Computed values

The band of the bend of CH bonded to two C (mixed with the rock of CH3 bonded to O; the 2nd highest in wavenumber of 7 such; 2 modes per cell) at the reacting site after the step O-H* + SiPh(OMe)3 → O-SiPh(OMe)2* + MeOH on α-cristobalite SiO2(101) with 4.9 single silanols per nm² (1.6 nm² cell) was studied in r2SCAN+rVV10 (remark: not checked against measurements; the product may have lower forms), where its absolute IR intensity A per cell (E-field perpendicular to the surface) equals 1.5 km/mol.
Within PBEsol, the band of the Si-H stretch of SiH bonded to three Si (4 modes per cell) at the reacting site after the step SiHCl3(g) → SiCl3* + H* (at two bonded surface atoms (bare Si and bare Si)) on Si(110) with adsorbed H covering the rest of the surface (1.3 nm² cell) (remark: not checked against measurements; the product may have lower forms) is found to have an absolute IR intensity A per cell (E-field perpendicular to the surface) of 13 km/mol.